DFT results

diamond cubic Si in Fd-3m, Cr on Si's site, charge -1, spin 3/2, about C3v symmetry, nucleus: Si with 4 Si at 2.32 to 2.36 Å, 3.8 Å from the atom with the most spin, mean of 3 alike
functional: DD-PBE0 on HSE06 geometries
remark: the isotropic part lacks core polarization
A_iso(²⁹Si): -3.85 MHz
²⁹Si anisotropic HFCC A_aniso (A∥ = A_iso + 2A_aniso): 0.19 MHz